We ran DFT (LDA) on the (100) surface of K2CdSnS4 (space group I-4) (14.5 Å film) and found that its calculated smallest direct gap is 1.755 eV. We ran DFT-PBEsol on InBi3Te6 (space group #36) and found that its calculated smallest direct gap is 0.421 eV.